Calculated properties

Calculations on an Au3Ag5(1 0 0) slab (I-4m2, No. 119) (d_slab = 10.2 Å) with GGA-PBEsol yield a N(E) within ~0.2 eV of E_F of 0.252 states/eV per atom.